First-principles data

MnTi2Zr (P4/mmm, #123) by DFT (PBEsol) => formation energy per atom -0.13 eV/atom
Ba2HfO14Sn4Zr (C2, #5) by WC (remark: doubtful: it includes the strain energy of another functional's geometry) => formation energy per atom -2.29 eV/atom
AsCuNaRb (Ama2, #40) by DFT-LDA (remark: doubtful: it includes the strain energy of another functional's geometry) => formation energy per atom -0.26 eV/atom
Fe3LaTa2 (P4/mmm, #123) by DFT-LDA (remark: doubtful: it includes the strain energy of another functional's geometry) => formation energy per atom -0.09 eV/atom
GeHf2SiTi (Pmc21, #26) by DFT (PBEsol) => formation energy per atom -0.81 eV/atom
O6SbTeTl (P312, #149) by DFT (PBEsol) => formation energy per atom -1.16 eV/atom
Al2Ir5Ru3Ta6 (I4mm, #107) by DFT (PBEsol) => formation energy per atom -0.57 eV/atom
In2NTi2 (R-3m, #166) by DFT (PBEsol) => formation energy per atom -0.93 eV/atom